Computed values

1. (NH4)2C4O4 (C2/m), (13-1) surface: r2SCAN+rVV10 surface energy 0.3 J/m²
2. Cu3Ta7O19 (P63/m), (10-12) surface: DFT-PBEsol surface energy 1.2 J/m²
3. ScZr2Ni2 (R-3), (21-34) surface plane, ISPIN = 1: DFT (r2SCAN) surface energy 1.7 J/m²
4. Tl9GaTi3O12 (P1), (10-1) surface plane: DFT (r2SCAN) surface energy 0.1 J/m²
5. moissanite-6H (silicon carbide), (21-30) surface plane: DFT (r2SCAN) surface energy 3.3 J/m² [experimental value: SiC (hexagonal, P63mc): mean surface energy = 3 J/m²]
6. BeGaSiN3 (C222), (130) surface plane: DFT (r2SCAN) (remark: may be polar) surface energy 2.8 J/m²
7. La3Rh2O7 (Cmc21), (010) surface: DFT (r2SCAN) surface energy 0.9 J/m²
8. Ta35WN18 (Cm), (111) surface plane: DFT-PBEsol surface energy 2.9 J/m²
9. Y4In2Se7 (C2/m), (001) surface plane: r2SCAN+rVV10 (remark: may be polar) surface energy 0.7 J/m²
10. Os2TaIn (Fm-3m), (311) surface: DFT (r2SCAN) surface energy 2.8 J/m²
11. V6WRu (I4/mmm), (213) surface plane: DFT (r2SCAN) surface energy 3.3 J/m²
12. Na8SrZnW2N8 (C2), (010) surface plane: DFT (r2SCAN) (remark: may be polar) surface energy 0.8 J/m²
13. La2BC (C2/m), (401) surface plane: DFT (r2SCAN) surface energy 0.6 J/m²
14. PdPt2Ag12Au21 (P-1), (10-1) surface plane: RPBE surface energy 0.7 J/m²
15. Cu3Sc4O8 (R-3m), (21-31) surface: DFT (r2SCAN) surface energy 1.1 J/m²
16. Sr2CoTaO6 (P-62c), (11-24) surface, no spin: DFT (r2SCAN) (remark: may be polar) surface energy 1.7 J/m²
17. Rb2ZnO2 (Ibam), (110) surface plane: r2SCAN+rVV10 (remark: may be polar) surface energy 1.0 J/m²
18. BSF (P3c1), (11-20) surface plane: r2SCAN+rVV10 (remark: perhaps lowered by a distortion) surface energy 0.7 J/m²
19. Ag4PbMg2SnS8 (P-4), (103) surface plane: r2SCAN+rVV10 (remark: may be polar) surface energy 0.6 J/m²
20. ordered Zr0.5Ti0.5Co2 (F-43m), (111) surface plane: DFT (r2SCAN) surface energy 2.5 J/m²
21. Cu6GaGe (R-3m), (10-10) surface plane: DFT (r2SCAN) surface energy 1.2 J/m²
22. CsIr2B2 (I4/mmm), (112) surface plane: r2SCAN+rVV10 (remark: perhaps lowered by a distortion) surface energy 0.4 J/m²
23. LiTaN2 (R-3m), (0001) surface, another cut: DFT (r2SCAN) (remark: may be polar) surface energy 2.0 J/m²
24. RuAl3Ge2 (Pbcn), (001) surface plane: DFT (r2SCAN) surface energy 1.4 J/m²
25. VRu2Os3 (P-62m), (10-13) surface plane: DFT (r2SCAN) surface energy 3.2 J/m²
26. Zr2Ni5Rh (Amm2), (011) surface plane: DFT (r2SCAN) surface energy 2.3 J/m²
27. cubic spinel zinc thioaluminate, (311) surface plane: DFT (r2SCAN) surface energy 0.7 J/m²
28. Ba4HfO6 (R-3c), (10-11) surface: DFT (r2SCAN) surface energy 0.8 J/m²
29. CaOsO3 (Pnma), (101) surface plane: DFT (r2SCAN) surface energy 1.4 J/m²
30. Pt4Si (I41/amd), (114) surface: DFT (r2SCAN) surface energy 1.7 J/m²
31. Th2CAs (Fd-3m), (100) surface: r2SCAN+rVV10 surface energy 1.1 J/m²
32. Cu3Be8Zn (R3m), (0001) surface plane: DFT (r2SCAN) surface energy 2.1 J/m²